| Compound | System | Method | Remark | Harmonic band position averaged over modes with intensities as weights [cm⁻¹] |
|---|---|---|---|---|
| hydroxylated monoclinic HfO₂(1̄11) with terminal OH, bridging OH and H₂O densities of 2.3, 2.3 and 2.3 nm⁻² respectively | band of the bend of OH bonded to two Hf (the higher in wavenumber of 2 such; 3 modes per cell), 1.3 nm² cell | PBEsol | such values missed their lab check in r2SCAN+rVV10 | 946 |